{"formula": "monoclinic Zn2Sn2Sb3P", "sg": "C2", "xc": "Boltzmann equation in r2SCAN", "share of the lattice thermal conductivity that is tunnelling between modes at 300 K by the Boltzmann equation in r2SCAN [%]": 0.55, "ratio of the best direction's lattice thermal conductivity to the worst's at 300 K by the Boltzmann equation in r2SCAN": 1.08, "lattice thermal conductivity in its worst direction at 300 K by the Boltzmann equation in r2SCAN [W/(m K)]": 9.98, "mean width of the phonons, as a share of their frequency, at 300 K by the Boltzmann equation in r2SCAN [%]": 0.74, "mean lattice thermal conductivity in r2SCAN at 300 K [W/(m K)]": 10.4}
{"formula": "monoclinic KAgZrTe3", "sg": "P21/m", "xc": "Boltzmann equation in r2SCAN+rVV10", "share of the lattice thermal conductivity that is tunnelling between modes at 300 K by the Boltzmann equation in r2SCAN [%]": 12.66, "ratio of the best direction's lattice thermal conductivity to the worst's at 300 K by the Boltzmann equation in r2SCAN": 3.64, "lattice thermal conductivity in its worst direction at 300 K by the Boltzmann equation in r2SCAN [W/(m K)]": 0.48, "mean width of the phonons, as a share of their frequency, at 300 K by the Boltzmann equation in r2SCAN [%]": 3.47, "mean lattice thermal conductivity at 300 K by the Boltzmann equation in r2SCAN [W/(m K)]": 1.09}
{"formula": "rhombohedral Ba3ZnO4", "sg": "R-3c", "xc": "Boltzmann equation in r2SCAN+rVV10", "share of the lattice thermal conductivity that is tunnelling between modes at 300 K by the Boltzmann equation in r2SCAN [%]": 19.00, "ratio of the best direction's lattice thermal conductivity to the worst's at 300 K by the Boltzmann equation in r2SCAN": 1.02, "lattice thermal conductivity in r2SCAN with dispersion forces at 300 K in the worst direction [W/(m K)]": 2.20, "mean width of the phonons, as a share of their frequency, at 300 K by the Boltzmann equation in r2SCAN [%]": 4.20, "mean lattice thermal conductivity at 300 K by the Boltzmann equation in r2SCAN [W/(m K)]": 2.23}
{"formula": "half-Heusler LaPdBi", "xc": "Boltzmann equation in r2SCAN", "share of the lattice thermal conductivity that is tunnelling between modes at 300 K by the Boltzmann equation in r2SCAN [%]": 1.88, "ratio of the best direction's lattice thermal conductivity to the worst's at 300 K by the Boltzmann equation in r2SCAN": 1.00, "lattice thermal conductivity in its worst direction at 300 K by the Boltzmann equation in r2SCAN [W/(m K)]": 2.66, "mean width of the phonons, as a share of their frequency, in r2SCAN at 300 K [%]": 1.3, "mean lattice thermal conductivity at 300 K by the Boltzmann equation in r2SCAN [W/(m K)]": 2.66}
{"formula": "orthorhombic Hg2BeTe3", "sg": "Cmc21", "xc": "Boltzmann equation in r2SCAN+rVV10", "share of the lattice thermal conductivity that is tunnelling between modes at 300 K by the Boltzmann equation in r2SCAN [%]": 11.65, "ratio of the best direction's lattice thermal conductivity to the worst's at 300 K by the Boltzmann equation in r2SCAN": 1.23, "lattice thermal conductivity in its worst direction at 300 K by the Boltzmann equation in r2SCAN [W/(m K)]": 0.64, "mean width of the phonons, as a share of their frequency, at 300 K by the Boltzmann equation in r2SCAN [%]": 4.61, "mean lattice thermal conductivity at 300 K by the Boltzmann equation in r2SCAN [W/(m K)]": 0.72}
{"formula": "tetragonal Mg2CdZnO4", "sg": "I-42m", "xc": "Boltzmann equation in r2SCAN", "share of the lattice thermal conductivity that is tunnelling between modes at 300 K by the Boltzmann equation in r2SCAN [%]": 1.14, "ratio of the best direction's lattice thermal conductivity to the worst's at 300 K by the Boltzmann equation in r2SCAN": 1.77, "lattice thermal conductivity in its worst direction at 300 K by the Boltzmann equation in r2SCAN [W/(m K)]": 14.43, "mean width of the phonons, as a share of their frequency, at 300 K by the Boltzmann equation in r2SCAN [%]": 0.87, "mean lattice thermal conductivity in r2SCAN at 300 K [W/(m K)]": 21.8}
{"formula": "orthorhombic LiSi2N3", "sg": "Cmc21", "xc": "Boltzmann equation in r2SCAN", "share of the lattice thermal conductivity that is tunnelling between modes at 300 K by the Boltzmann equation in r2SCAN [%]": 0.56, "ratio of the best direction's lattice thermal conductivity to the worst's at 300 K by the Boltzmann equation in r2SCAN": 1.39, "lattice thermal conductivity in its worst direction at 300 K by the Boltzmann equation in r2SCAN [W/(m K)]": 50.35, "mean width of the phonons, as a share of their frequency, at 300 K by the Boltzmann equation in r2SCAN [%]": 0.39, "mean lattice thermal conductivity at 300 K by the Boltzmann equation in r2SCAN [W/(m K)]": 62.33}
{"formula": "coesite (silicon(IV) oxide)", "xc": "Boltzmann equation in r2SCAN", "share of the lattice thermal conductivity that is tunnelling between modes at 300 K by the Boltzmann equation in r2SCAN [%]": 6.70, "ratio of the best direction's lattice thermal conductivity to the worst's at 300 K by the Boltzmann equation in r2SCAN": 1.67, "lattice thermal conductivity in its worst direction at 300 K by the Boltzmann equation in r2SCAN [W/(m K)]": 6.96, "mean width of the phonons, as a share of their frequency, at 300 K by the Boltzmann equation in r2SCAN [%]": 1.19, "mean lattice thermal conductivity in r2SCAN at 300 K [W/(m K)]": 9, "measured": "SiO2 (amorphous, fused silica (transparent)): thermal conductivity 1.38 W/(m K)"}